Calculated properties

Calculations on GeRu2Si [#31] with DFT (PBE) yield an average volume per atom of 14.3 Å³ per atom.
With DFT (PBEsol), we obtain for GeSi2O6 [C222] (+1.5% uniaxial strain along [010]) an average volume per atom of 14.7 Å³ per atom.
With DFT (PBE), we obtain for In2O6Zn3 [#160] an electron effective mass m* of 0.16 mₑ.
Calculations on Y6InBN8 [C2/m] with PET-MAD-S 1.6 (machine-learned potential) (remark: without LO-TO splitting) yield a highest-frequency Γ mode without LO–TO splitting of 1616 cm^-1.
Calculations on Mg3ZnS4 [R-3m] with PET-OMat-S (machine-learned potential) yield an average volume per atom of 17.6 Å³ per atom.
Calculations on O6Pb2SnZr [#225] with rSCAN yield an average volume per atom of 13.9 Å³ per atom.
Calculations on InLiO [P4/mmm] (+1.5% biaxial strain in the (001) plane) with r2SCAN meta-GGA yield an average volume per atom of 13.6 Å³ per atom.
With DFT (PBEsol), we obtain for GeN8Si5 [#6] ((001)-plane biaxial strain: +1%) (remark: doubtful) an E_strained − E_unstrained of 2.870 meV atom⁻¹.